DFT results

transition-state theory on optB88-vdW//r2SCAN+rVV10 gives the reaction Mo(NMe2)4 → C8H23MoN4* + H* (by C-H scission; Mo(NMe2)4 = tetrakis(dimethylamido)molybdenum) at a full inhibitor layer of butanethiol (bound by BuSH → C4H9S* + ½ H2; 5.9 per nm²) on bare Mo(110) (1.54 nm² cell, gas at 10 Pa) (remark: not checked against measurements; a structure isn't fully relaxed; from a constrained structure, not a true saddle; its electronic state is in doubt; the inhibitors move aside, over an unknown barrier; with estimated vibrations) an Arrhenius parameter Ea for the rate constant from the adsorbed state at 250 °C of 7.04 eV, a log10 of the first-order rate constant for reaction of the adsorbed species, in s⁻¹, at 250 °C of -58.4 and a log10 of the reaction probability per surface collision at 250 °C of -71.9.
HSE06 on r2SCAN+rVV10 geometries gives wurtzite Al0.83Sc0.17N alloyed with Ga at 33.3% of the cation sites (stress-free, one quasi-random Al24Ga16Sc8N48 cell, uniform polarization reversal through the layered hexagonal structure) (remark: not checked against measurements) a polarization switching barrier of 250.4 meV per formula unit.
r2SCAN+rVV10 gives α-PbO2-type TiO2 with 2 Bi for Ti and 1 O vacancy in 8 formula units (lowest arrangement found, stress-free) (remark: this method missed its lab check; the α-PbO2-type cell is probably only metastable; the α-PbO2-type cell is partly reconstructed; these methods wrongly put other TiO2 phases below rutile; the α-PbO2-type cell's phonons weren't tested) an energy relative to rutile of -117.0 meV per formula unit.
DFT-PBEsol gives a rutile TiO2/ZrO2 (001) superlattice (1 and 1 cation planes in turn, stress-free, space group Cmc21, the ideal rutile cell's axes a ≤ b) (remark: not checked against measurements) an a-axis lattice constant of 4.722 Å, a b lattice parameter of 4.722 Å, a unit cell parameter c of 3.147 Å, a volume per formula unit of 35.06 Å³ and a max. cell-angle deviation from 90° of 1.7 °.
DFT (LDA) gives polar Pca2₁ HfO2 containing Al on 6.25% of cation sites together with compensating O-site vacancies on 1.56% of O sites ((001) film at -3% biaxial strain, one quasi-random Hf30Al2O63 cell, uniform polarization reversal with the polar and spacer layers swapping roles) (remark: the same calculation in r2SCAN+rVV10 missed its lab check; real films switch at far lower fields) an intrinsic coercive field from the maximum slope of the switching path, forward of 11.9 MV/cm and an intrinsic switching field from the maximum slope of the energy path, backward of 9.5 MV/cm.
LAK on r2SCAN geometries predicts that an O atom (bonded to 2 In and 1 Ga; 2.93 Å from the defect) at an O vacancy (charge 0; the missing O was bonded to 1 In, 1 Ga and 1 Zn; nearest metals Zn at 1.4 Å, Ga at 1.7 Å, In at 1.9 Å, Zn at 2.8 Å and Zn at 3.4 Å) in amorphous InGaZnO4 of low density (5.53 g/cm³) (remark: such values missed their lab check; a learned potential made the glass) has a ¹⁷O quadrupole coupling constant (C_Q) of 5.36 MHz.
rev-vdW-DF2 gives SiH2I* → SiH2* + I* on Cu(111) (remark: not checked against measurements) a ΔEr (each adsorbed species calculated separately) of -0.18 eV.
HSE06 on r2SCAN geometries predicts that an In atom (neighbours O at 2.10, 2.12, 2.23, 2.24 and 2.26 Å; nearest metal Ga at 3.11 Å; 1.98 Å from the defect) at an O vacancy holding one H (charge 0; as H on metal; the missing O was bonded to 1 In, 1 Ga and 2 Zn; nearest metals In at 2.0 Å, In at 2.0 Å, Zn at 2.1 Å, Ga at 2.6 Å and Zn at 3.3 Å) in amorphous In-Ga-Zn oxide (In:Ga:Zn = 1:1:2) (remark: a learned potential made the glass; it may ionize in a larger cell; this form is never the stable one in HSE06) has a spin-up minus spin-down s-electron count in the atomic PAW sphere of 0.053 electrons, a p contribution to the atom's net spin in its projector augmented-wave (PAW) sphere of 0.031 electrons and an on-site d spin population (PAW sphere) of 0.010 electrons.
r2SCAN+rVV10 predicts that (Gd, Ta)-codoped t-ZrO2 (P42/nmc) with dopants on 6.25% and 6.25% of cation sites, respectively (stress-free, one quasi-random Zr28Gd2Ta2O64 cell) (remark: this method missed its lab check) has a mean static dielectric constant at fixed strain of 46.4, a smallest principal static relative permittivity, strain-clamped of 20.7, a middle eigenvalue of the static dielectric tensor at fixed strain of 54.1 and a highest principal static k value at fixed strain of 64.4.
DFT-r2SCAN gives an interstitially incorporated O2 molecule in amorphous indium-zinc oxide (In:Zn molar ratio of 1:2) (at a site beside a void where it rests at charge 0 as a triplet O2 molecule, with O bonded to no metal, and O bonded to Zn at 2.34 Å, Zn at 2.44 Å) (remark: a learned potential made the glass; not checked against measurements, and a related check on crystals missed; one site in one model; includes a lasting rearrangement of the glass; in a larger cell the conduction band may take its electrons) an Ec − ε(2−/0) of 0.16 eV.
r2SCAN-D4//PBE0-D3(BJ) gives the gas-phase reaction GaBr3(PMe3) → GaBr3 + PMe3 (remark: this method missed its lab check) a ΔH_diss(298 K) of the bond of 149.0 kJ/mol.
DFT-r2SCAN predicts that an O atom (bonded to 2 In and 1 Ga; 1.77 Å from the defect) at interstitial H (charge -1; as a hydroxyl; nearest metals In at 2.5 Å, Zn at 2.5 Å, In at 2.6 Å, In at 2.6 Å and Zn at 2.7 Å) in non-crystalline In–Ga–Zn oxide with [In]:[Ga]:[Zn] = 2:1:1 (remark: such values missed their lab check; a learned potential made the glass; metals trap two of the electrons, and in HSE06 such forms are almost never as stable as charge +1) has a ¹⁷O quadrupole coupling constant (C_Q) of 4.27 MHz and an EFG asymmetry parameter η of 0.40.
rev-vdW-DF2 predicts that a single Mo-for-Rh substitution 4.3 Å under the mixed Al–Rh termination of RhAl(110) has a height of the molybdenum atom over the uppermost atoms of the pristine surface of -4.30 Å, an off-site relaxation distance of molybdenum of 0.04 Å, a nearest Mo–Al separation of 2.59 Å, a nearest Mo–Rh separation of 3.01 Å, a Bader charge on Mo of -1.55 e and a maximum displacement of the host atoms of 0.08 Å.
DFT-HSE06 predicts that a nickel dopant on a zirconium site (NiZr) in monoclinic zirconia [P2_1/c, no. 14] (remark: less sure for a partly filled d or f shell; the host's gap may be too narrow; this method missed its lab check) has an ε(1+/2+) − Ev of 0.75 eV, an Ec − ε(1+/2+) of 4.51 eV, an ε(1−/1+) − Ev of 1.21 eV, an Ec − ε(1−/1+) of 4.06 eV, an ε(2−/1−) − Ev of 1.39 eV and an Ec − ε(2−/1−) of 3.88 eV.
r2SCAN with semicore states gives an O atom (bonded to 2 In, 1 Ga and 1 Zn at 1.88 to 2.23 Å) in amorphous In-Ga-Zn oxide (In:Ga:Zn = 3:1:2) (defect-free, quenched sample 2) (remark: such values missed their lab check; a learned potential made the glass) a ¹⁷O quadrupole coupling constant (C_Q) of 3.10 MHz.
optB88-vdW//rev-vdW-DF2 predicts that conversion of the ring species cyclo[C(CHC)CH(O)CCHCHCH]* to cyclo[C(CHC)CCHCHCCH(O)]* with release of H* onto Ru(10-15) (remark: not checked against measurements) has a ΔEr (each adsorbed species calculated separately) of 0.16 eV.